clean Ru(0001) surface, reaction RuO4 → RuO3* + O* at a full inhibitor layer of acetylacetone (enol) (bound by Hacac → C5H7O2* + ½ H2; 2.5 per nm²), 1.57 nm² cell, gas at 10 Pa; transition-state theory on r2SCAN+rVV10 (remark: not checked against measurements; the inhibitors move aside, over an unknown barrier; with estimated vibrations); base-10 logarithm of the reverse rate coefficient in s⁻¹ at 250 °C 2.5; log10 γ (γ = reaction probability per collision) at 250 °C 0.0
clean W(110) surface, reaction Ru(PhEt)(Et-chd) → C16H21Ru* + H* (by C-H scission; Ru(PhEt)(Et-chd) = (1-ethyl-1,4-cyclohexadiene)(ethylbenzene)ruthenium), 1.13 nm² cell, gas at 10 Pa; transition-state theory on r2SCAN+rVV10 (remark: this method missed its lab check on sticking probabilities; crowded by its periodic images); base-10 logarithm of the reverse rate coefficient in s⁻¹ at 250 °C 4.8; log10 γ (γ = reaction probability per collision) at 250 °C 0.0
bare TiN(100), reaction MoOCl4 → MoOCl3* + Cl*, 1.16 nm² cell, gas at 10 Pa; transition-state theory on rev-vdW-DF2//r2SCAN+rVV10 (remark: this method missed its lab check on sticking probabilities; other bonds change too); base-10 logarithm of the reverse rate coefficient in s⁻¹ at 250 °C 3.8